Simulation summary

At the HSE06 (partly with r²SCAN force constants) + T-matrix and Boltzmann transport level, silicon-site indium (InSi) in 4H-SiC [P6<sub>3</sub>mc] (4H, hex. Si site, net charge -1, excl. free-carrier scattering, orientation avg.) (remark: the same calculation in r2SCAN missed its lab check on dopants that give free carriers; the defect's scattering is probably a little low; rough, as it's largely extrapolated to long waves; from a small supercell, whose images affect the defect strongly) shows a phonon thermal conductivity at 300 K and a defect density of 1 × 10²¹ cm⁻³ of 60.7 W/mK.